Simulation summary

Al2 Mo1 N4 W1 (P3m1, No. 156), m/n superlattice, m = 1, n = 1; DFT-PBEsol; heat of formation: -0.69 eV/atom
Cd2 Hg2 S2 Se1 Te1 (Pm, No. 6), m/n superlattice, m = 2, n = 2; PET-MAD-S 1.6 (machine-learned potential); heat of formation: -0.47 eV/atom
Cd1 Hg2 S2 Te2 Zn1 (P3m1, No. 156), m/n superlattice, m = 1, n = 1; DFT (LDA); heat of formation: -0.30 eV/atom
Au1 Cu1 Sn1 (I4/mmm, No. 139); DFT-PBEsol; heat of formation: -0.13 eV/atom